Si₃Ge₃N₈ (R3) by PBE+D3(BJ) => calculated minimum direct energy gap 3.025 eV
In₂GaAlO₆ (R3), at 6 GPa by RPBE => electron effective mass m* 0.25 mₑ
CaCO3 (Pnma), +1.6% biaxial strain in the (001) plane by PBE+D3 => electron effective mass m* 1.34 mₑ
sodium metagermanate (Cmc2₁) by r²SCAN (remark: doubtful) => hole eff. mass (directional harmonic avg.) 3.392 mₑ